DFT results

Ba1 Ni1 Zn3 in Cmcm by DFT-r2SCAN => volume-normalised absorption cross-section of a small spherical particle in water over 400–700 nm 18 μm²/μm³, volume-normalised absorption cross-section of a small spherical particle in water over 700–1350 nm 5.0 μm²/μm³